Calculated properties

DFT-r2SCAN run on NiAl in Pm-3m, in shear on (001) along [100], other stresses relaxed (remark: past the first instability in r2SCAN) finished: energy increase ΔE relative to the unsheared crystal at 19.2% shear strain = 168.5 meV per atom, energy increase ΔE relative to the unsheared crystal at 21% shear strain = 197.2 meV per atom, energy increase ΔE relative to the unsheared crystal at 22.3% shear strain = 218.5 meV per atom, energy increase ΔE relative to the unsheared crystal at 24.5% shear strain = 254.1 meV per atom, energy increase ΔE relative to the unsheared crystal at 28% shear strain = 304.8 meV per atom
DFT-r2SCAN run on HfO2 in Pca21, polar orthorhombic structure with a > c > b, (001) plane sheared in the [100] direction, all other stresses relaxed to zero (remark: past the peak, where the crystal may have given way) finished: energy increase ΔE relative to the unsheared crystal at 7.9% shear strain = 18.8 meV per atom
DFT-r2SCAN run on NiSi2 in Fm-3m, fluorite-type structure, in tension along [110], other stresses relaxed finished: elastic strain energy per atom under a tensile strain of 1% = 0.7 meV per atom, elastic strain energy per atom under a tensile strain of 2.5% = 3.9 meV per atom, elastic strain energy per atom under a tensile strain of 5% = 14.2 meV per atom, elastic strain energy per atom under a tensile strain of 7.5% = 29.8 meV per atom, elastic strain energy per atom under a tensile strain of 10% = 51.3 meV per atom, elastic strain energy per atom under a tensile strain of 12.5% = 79.1 meV per atom
DFT-r2SCAN run on IrAl3 in P63/mmc, Na3As structure, sheared on the (01-10) plane in the [2-1-10] direction, all other stresses zero finished: energy increase ΔE relative to the unsheared crystal at 21% shear strain = 109.2 meV per atom, energy increase ΔE relative to the unsheared crystal at 21.9% shear strain = 118.4 meV per atom
DFT-r2SCAN run on AlN in F-43m, tensile axis ∥ [110], all other σ_ij = 0 finished: elastic strain energy per atom under a tensile strain of 15% = 171.9 meV per atom, elastic strain energy per atom under a tensile strain of 17.5% = 218.1 meV per atom, elastic strain energy per atom under a tensile strain of 18.6% = 238.5 meV per atom, elastic strain energy per atom under a tensile strain of 20% = 263.9 meV per atom
DFT-r2SCAN run on Cu in Fm-3m, ordered alloy with P on 1 of 16 Cu sites, neutral Cu15P cell of symmetry Im-3m, in tension along [110], other stresses relaxed finished: elastic strain energy per atom under a tensile strain of 1% = 0.5 meV per atom, elastic strain energy per atom under a tensile strain of 2.5% = 2.7 meV per atom, elastic strain energy per atom under a tensile strain of 5% = 8.9 meV per atom, elastic strain energy per atom under a tensile strain of 6.2% = 12.7 meV per atom, elastic strain energy per atom under a tensile strain of 7.5% = 16.5 meV per atom, elastic strain energy per atom under a tensile strain of 8.8% = 20.3 meV per atom
DFT-r2SCAN run on Ge in Fd-3m, ordered S-for-Ge substitution (1 per 16 Ge sites), cell formula Ge15S, SG F-43m, charge 0, shear plane (111), shear direction [11-2], other σ_ij = 0 finished: energy increase ΔE relative to the unsheared crystal at 21% shear strain = 66.7 meV per atom, energy increase ΔE relative to the unsheared crystal at 24.5% shear strain = 86.7 meV per atom, energy increase ΔE relative to the unsheared crystal at 26.2% shear strain = 97.2 meV per atom, energy increase ΔE relative to the unsheared crystal at 28% shear strain = 107.8 meV per atom, energy increase ΔE relative to the unsheared crystal at 29.8% shear strain = 118.4 meV per atom, energy increase ΔE relative to the unsheared crystal at 31.5% shear strain = 128.6 meV per atom
DFT-r2SCAN run on PdSi in Pnma, MnP structure with b < a < c, under uniaxial tensile stress in the [001] direction finished: elastic strain energy per atom under a tensile strain of 15% = 95.1 meV per atom, elastic strain energy per atom under a tensile strain of 17.5% = 118.3 meV per atom, elastic strain energy per atom under a tensile strain of 20% = 139.3 meV per atom
DFT-r2SCAN run on BAs in F-43m, under uniaxial compression along [100], all other stress components relaxed finished: deformation energy (12% compressive strain) = 157.0 meV per atom, deformation energy (14% compressive strain) = 209.3 meV per atom, deformation energy (16% compressive strain) = 266.5 meV per atom, deformation energy (18% compressive strain) = 328.1 meV per atom, deformation energy (20% compressive strain) = 393.0 meV per atom, deformation energy (22% compressive strain) = 460.9 meV per atom
DFT-r2SCAN run on BN in P63mc, wurtzite, (0001)[1-100] shear, all other stress components relaxed finished: energy increase ΔE relative to the unsheared crystal at 1.4% shear strain = 1.3 meV per atom, energy increase ΔE relative to the unsheared crystal at 3.5% shear strain = 7.9 meV per atom, energy increase ΔE relative to the unsheared crystal at 7% shear strain = 31.3 meV per atom, energy increase ΔE relative to the unsheared crystal at 10.5% shear strain = 69.8 meV per atom, energy increase ΔE relative to the unsheared crystal at 14% shear strain = 122.5 meV per atom, energy increase ΔE relative to the unsheared crystal at 17.5% shear strain = 188.2 meV per atom
DFT-r2SCAN run on CdTe in F-43m, under (111)[-1-12] shear, all other stress components relaxed finished: energy increase ΔE relative to the unsheared crystal at 1.4% shear strain = 0.2 meV per atom, energy increase ΔE relative to the unsheared crystal at 3.5% shear strain = 1.5 meV per atom, energy increase ΔE relative to the unsheared crystal at 7% shear strain = 6.1 meV per atom, energy increase ΔE relative to the unsheared crystal at 10.5% shear strain = 14.1 meV per atom, energy increase ΔE relative to the unsheared crystal at 14% shear strain = 25.8 meV per atom, energy increase ΔE relative to the unsheared crystal at 17.5% shear strain = 41.5 meV per atom
DFT-r2SCAN run on RuSi in Pm-3m, under (001)[100] shear, all other stress components relaxed finished: energy increase ΔE relative to the unsheared crystal at 1.4% shear strain = 0.6 meV per atom, energy increase ΔE relative to the unsheared crystal at 3.5% shear strain = 3.7 meV per atom, energy increase ΔE relative to the unsheared crystal at 7% shear strain = 16.5 meV per atom, energy increase ΔE relative to the unsheared crystal at 10.5% shear strain = 39.5 meV per atom